formula; case; method; remark; lower limit of log10 of the uptake-rate ratio Ru(0001)/HfO2 at 150 °C; upper bound of log_10(r_Ru(0001)/r_HfO2), r = uptake rate, at 150 °C
bare Ru(0001) versus amorphous HfO2 with 6.7 OH per nm²; "initial uptake of HfI4 after the inhibitor trimethoxy(propyl)silane (100 Pa; a layer with a one-molecule gap in each cell wherever it stays), precursor at 10 Pa"; transition-state theory on r2SCAN+rVV10 (no better than guessing on published processes); "this method missed its lab check on sticking probabilities; first steps on ideal surfaces, not a film's selectivity; one patch of a glass that a learned potential made; the limits are for a further step that takes 1 s or no time; this approach missed its lab check on selectivity; uptake on Ru(0001) may be too high"; 0.0; 3.1